1. BaSrVO4 [Cmcm]: vdW-DF (remark: doubtful: it includes the strain energy of another functional's geometry) mixing enthalpy with respect to I4/mmm Sr<sub>2</sub>VO<sub>4</sub> and I4/mmm Ba<sub>2</sub>VO<sub>4</sub> 15.35 meV per atom